1. Al4Ta3C6 [R-3m, rhombohedral]: PBE formation energy -0.33 eV/atom